Compound & Case & Theory & Remark & ΔG(IM2) relative to isolated reactants (bond unbroken, new metal-bound group other than H₂O, T = 25 °C) [kJ/mol] \\
\hline
cleavage of the Ti–O bond by HCl in water for the TiF3-OTi(OH)3 cluster model of TiO2 & 1 M pre-complexed etchant, +3 explicit H2O, new metal-ligand bond forms first & ωB97M-V/C-PCM//B3LYP-D4 & this method missed its lab check; a structure keeps a stray imaginary mode; includes the metal's uptake of water; the metal may hold too few waters; forms with a further bridge, which can be much lower, were left out & -42.4 \\